According to DFT (PBE), a neutral Sc-on-Cu antisite in B2 ScCu (Pm-3m) (32-atom cell, Cu-rich) has a formation energy of 2.26 eV.